amorphous indium gallium zinc oxide with an atomic ratio of In:Ga:Zn = 2:1:1, H atom (neighbours In at 1.75 Å (which has 5 O), In at 2.08 Å (5 O); nearest O at 2.25 and 2.56 Å) at interstitial H (charge -1; as H on metal; nearest metals In at 1.8 Å, In at 2.1 Å, In at 2.8 Å, Ga at 3.1 Å and In at 3.2 Å) by r2SCAN meta-GGA (remark: such values missed their lab check, which had only other elements; a learned potential made the glass; usually not the lowest form at this charge) -> quadrupolar coupling C_Q(²H) 0.065 MHz, electric-field-gradient (EFG) asymmetry η 0.24
CH3CNHCH2 adsorbed on the Co/Si-terminated CoSi2(110) surface by optB88-vdW//rev-vdW-DF2 (remark: the same calculation in rev-vdW-DF2 missed its lab check) -> formation energy E_f with respect to gaseous CH4, NH3 and H2 2.41 eV
pristine (-111) facet of monoclinic-phase ZrO2, ordered monolayer of the sulfonic acid C6H6O3S (R-SO3H → RSO3* + H*, R = phenyl, H* on a surface anion), 4.51 × 10¹⁴ molecules/cm², 2 per cell by rev-vdW-DF2 (remark: not checked against measurements) -> reaction energy per molecule relative to the uncoated surface and gas-phase molecules (negative = favorable) -2.46 eV, monolayer formation energy per unit area from the uncoated surface and the gas (negative if favourable) -11.1 eV/nm²
sixfold-coordinated site on GaF3(01-12), reaction Ga* + F* + HNMe2(g) → Ga(NMe2)* + HF(g) at a top Ga atom (originally bonded to 6 F), surface unit cell of 2.01 nm² by rev-vdW-DF2//r²SCAN+rVV10 (remark: not checked against measurements; a state may be metastable) -> ligand uptake energy (negative = exothermic) 0.15 eV
gaseous Mn(OAc)2, name: bis(acetato)manganese by G0W0@ωB97X-D3(BJ)//ωB97X-D3(BJ) (remark: not checked against measurements) -> IE of occupied level 7, numbered from the top with degenerate levels merged 12.2 eV, IE of occupied level 8, numbered from the top with degenerate levels merged 12.7 eV, IE of occupied level 9, numbered from the top with degenerate levels merged 12.8 eV, IE of occupied level 10, numbered from the top with degenerate levels merged 13.0 eV, IE of occupied level 11, numbered from the top with degenerate levels merged 13.9 eV, IE of occupied level 12, numbered from the top with degenerate levels merged 14.2 eV
amorphous In-Ga-Zn oxide (In:Ga:Zn = 2:1:3), O atom (bonded to 3 In and 1 Ga at 1.87 to 2.23 Å), defect-free, quenched sample 3 by LAK on r²SCAN geometries (remark: such values missed their lab check; a learned potential made the glass) -> ¹⁷O NMR quadrupolar coupling parameter C_Q 3.39 MHz
silicon-I, complex formed by a substitutional In atom and Ni at an interstitial site (In_{Si}–Ni_{i}), μ_tot(q = 0) = 1 μB, μ_tot(q = -1) = 0 μB, q = 0 in a metastable atomic configuration by DD-r²SCAN (remark: depends on the cell's size; such barriers missed their lab check, and real ones can be far lower) -> ΔE_b for h⁺ capture (Marcus), initial charge state -1 0.42 eV
O3(ads) → O2(ads) + O(ads) on Ru(0001) at a CH2CHCHCH2 precoverage of 2.0 nm⁻², 1.02 nm² surface supercell by harmonic transition-state theory on RPBE//rev-vdW-DF2 (remark: an adsorbed state may be short-lived; no saddle, as the path falls straight to the products; may be too fast, as any rise to the separated fragments isn't counted; a reactant or product has no intact minimum; further bonds break past the saddle) -> base-10 logarithm of the per-site reverse rate constant in s⁻¹ at 300 °C and unit coverages -10.4